Calculations on Ga2PSb (Pmn21) with r²SCAN yield a Voigt–Reuss–Hill shear modulus of 42.88 GPa, a VRH Young's modulus of 105.9 GPa, a Poisson's ratio νH in the Hill approximation of 0.235, an empirically estimated Vickers hardness of 6.476 GPa, a polycrystalline longitudinal sound velocity of 4.971 km s⁻¹ and a transverse wave speed cT in a polycrystalline solid of 2.926 km s⁻¹.